Simulation summary

DFT-PBEsol run on Sc2Ni2Sn [P4/mbm], neutral Sn-on-Ni antisite, 30-atom cell finished: mean outward shift of the defect site's first shell of neighbours = 0.161 Å, largest shift of a host atom = 0.203 Å
DFT-PBEsol run on zinc-blende GaSb [F-43m], neutral Ga vacancy, 32-atom cell finished: mean outward shift of the defect site's first shell of neighbours = -0.390 Å, largest shift of a host atom = 0.390 Å
DFT-PBEsol run on NbTiSi4 [F222], neutral vacancy on the Si sublattice (10-fold site), 36 atoms/cell finished: mean outward shift of the defect site's first shell of neighbours = -0.030 Å, largest shift of a host atom = 0.120 Å
DFT-PBEsol run on Fe4HfY [F-43m], neutral vacancy on the Hf sublattice, 24 atoms/cell finished: mean outward shift of the defect site's first shell of neighbours = 0.003 Å, largest shift of a host atom = 0.429 Å
DFT-PBE run on TaNb2N3 [P-6m2], neutral Nb-on-Ta antisite, 24-atom cell finished: mean outward shift of the defect site's first shell of neighbours = 0.011 Å, largest shift of a host atom = 0.012 Å
DFT-r2SCAN run on InYBa2Te5 [P2_1], neutral Te-on-In antisite defect, 36 atoms/cell finished: mean outward shift of the defect site's first shell of neighbours = 0.134 Å, largest shift of a host atom = 0.216 Å
PBE+D3(BJ) run on SnZrS3Se [P3m1], neutral vacancy on the Se sublattice, 24 atoms/cell finished: mean outward shift of the defect site's first shell of neighbours = 0.052 Å, largest shift of a host atom = 0.056 Å
DFT-r2SCAN run on Hf3ZrO8 [I-42m], neutral Hf-on-Zr antisite, 48-atom cell finished: mean outward shift of the defect site's first shell of neighbours = -0.012 Å, largest shift of a host atom = 0.012 Å
DFT-PBE run on SnSi5C6 [P3m1], neutral Si vacancy (site 5 of 5), 36-atom cell finished: mean outward shift of the defect site's first shell of neighbours = 0.258 Å, largest shift of a host atom = 0.287 Å
DFT-PBE run on AlGa2InO6 [R3], neutral vacancy on the Ga sublattice (site 2 of 2), 40 atoms/cell finished: mean outward shift of the defect site's first shell of neighbours = 0.243 Å, largest shift of a host atom = 0.411 Å
PBE+D3(BJ) run on ZrHf3S8 [C2/m], neutral vacancy on the S sublattice (site 4 of 4), 24 atoms/cell finished: mean outward shift of the defect site's first shell of neighbours = 0.054 Å, largest shift of a host atom = 0.111 Å
DFT-PBEsol run on K3TaNb2O9 [Amm2], neutral K vacancy (site 1 of 2), 30-atom cell finished: mean outward shift of the defect site's first shell of neighbours = 0.026 Å, largest shift of a host atom = 0.040 Å
DFT-PBE run on GeSi5N8 [Pm], neutral N vacancy (site 1 of 8), 28-atom cell finished: mean outward shift of the defect site's first shell of neighbours = -0.100 Å, largest shift of a host atom = 0.446 Å
DFT-r2SCAN run on Ge3Si2C [P3m1], neutral vacancy on the C sublattice, 24 atoms/cell finished: mean outward shift of the defect site's first shell of neighbours = -0.228 Å, largest shift of a host atom = 1.547 Å
DFT (LDA) run on RuCoPd2Si8 [P2/m], neutral Co-on-Pd antisite (site 1 of 2), 24-atom cell finished: mean outward shift of the defect site's first shell of neighbours = -0.125 Å, largest shift of a host atom = 0.147 Å
DFT-PBE run on SiO2 [P6_322], neutral vacancy on the O sublattice (site 2 of 2), 36 atoms/cell finished: mean outward shift of the defect site's first shell of neighbours = -0.357 Å, largest shift of a host atom = 0.357 Å